DFT results

When NiGe2P3 (space group Cm) is calculated with r2SCAN, the density of electronic states g(E) within roughly 0.4 eV on either side of the Fermi level is 0.262 states/eV per atom.